We ran r2SCAN on Ti₃C₂Si (P6₃/mmc) ((101̄0) plane strained biaxially by +1%) and found that its lattice parameter c is 17.86 Å, its volumetric mass density is 4.444 g/cc, its average nearest-neighbor distance ⟨dNN⟩ is 2.207 Å, its distance from titanium to the closest atom in its first coordination shell is 2.084 Å, its distance from Ti to its farthest first-shell neighbor is 2.201 Å and its out-of-plane strain ε⊥ for the (101̄0) orientation is -0.485 %. Measurements on unstrained Ti3C2Si (P63/mmc) find a = 3.07, c = 17.67 Å and a density of 4.53 g/cm³ (ceramic).
We ran r2SCAN on CuAg₉ (P4/m) ((100) plane strained biaxially by -3%) and found that its lattice parameter c is 3.921 Å, its volumetric mass density is 10.46 g/cc, its average nearest-neighbor distance ⟨dNN⟩ is 2.765 Å, its distance from silver to the closest atom in its first coordination shell is 2.733 Å, its distance from Ag to its farthest first-shell neighbor is 3.003 Å and its out-of-plane strain ε⊥ for the (100) orientation is 4.160 %.
We ran r2SCAN on Na₃Rb₂Br₅ (C2/m) (uniaxially strained by +1% along [001]) and found that its lattice parameter c is 11.36 Å and its average nearest-neighbor distance ⟨dNN⟩ is 3.001 Å.
When HfTi4C5 (R-3m) (+1.5% uniaxial strain along [11-20]) is calculated with r2SCAN, the lattice parameter c is 37.90 Å, the volumetric mass density is 6.649 g/cc, the average nearest-neighbor distance ⟨dNN⟩ is 2.186 Å, the distance from titanium to the closest atom in its first coordination shell is 2.177 Å, the distance from Ti to its farthest first-shell neighbor is 2.201 Å and the avg. transverse strain εT is -0.293 %.
When Ir8Ni (I4/mmm) (-0.75% uniaxial strain along [100]) is calculated with r2SCAN, the lattice parameter c is 3.827 Å, the volumetric mass density is 21.31 g/cc, the average nearest-neighbor distance ⟨dNN⟩ is 2.672 Å, the distance from nickel to the closest atom in its first coordination shell is 2.668 Å, the distance from Ni to its farthest first-shell neighbor is 2.701 Å and the avg. transverse strain εT is 0.187 %.
We ran r2SCAN on SrAgAl3Ga3 (P4mm) (-1.5% biaxial strain in the (100) plane) and found that its lattice parameter c is 7.910 Å, its volumetric mass density is 5.051 g/cc, its average nearest-neighbor distance ⟨dNN⟩ is 2.667 Å, its distance from silver to the closest atom in its first coordination shell is 2.585 Å, its distance from Ag to its farthest first-shell neighbor is 2.669 Å and its out-of-plane strain ε⊥ for the (100) orientation is 1.192 %.
We ran r2SCAN on Fe₆MnGe (P6̄m2) (uniaxially strained by +1.2% along [112̄0]) and found that its lattice parameter c is 4.279 Å, its volumetric mass density is 7.873 g/cc, its average nearest-neighbor distance ⟨dNN⟩ is 2.495 Å, its distance from manganese to the closest atom in its first coordination shell is 2.502 Å, its distance from Mn to its farthest first-shell neighbor is 2.947 Å and its avg. transverse strain εT is -2.562 %.
When LaPtGaN (P4/nmm) (+1.2% uniaxial strain along [100]) is calculated with r2SCAN, the lattice parameter c is 8.926 Å, the volumetric mass density is 9.794 g/cc, the average nearest-neighbor distance ⟨dNN⟩ is 2.172 Å, the distance from gallium to the closest atom in its first coordination shell is 1.932 Å, the distance from Ga to its farthest first-shell neighbor is 1.932 Å and the avg. transverse strain εT is -0.437 %.